Simulation summary

Ru5Rh3Co4 [P3m1, No. 156], Cu incorporated on the Co sublattice (Cu(Co)) (next to 6 Co, 3 Rh and 3 Ru), doped with 25% copper
functional: LDA (VWN)
density of states within about 0.4 eV of the Fermi energy: 1.054 states/eV per atom
spin polarization P close to the Fermi level: -7.11 %
net spin magnetization integrated over the cell: 4.33 Bohr magnetons
highest spin moment of any atom: 1.656 Bohr magnetons